DFT results

compound	system	method	remark	height of the middle anion above the metals' mean at s = 1.89 Å [Å]
1L-Al2O3 (α-In2Se3 type)	uniform polarization reversal at fixed lattice, starting with the fourfold metal below and sixfold above, s is the path length over all atoms	r2SCAN+rVV10	not checked against measurements	0.00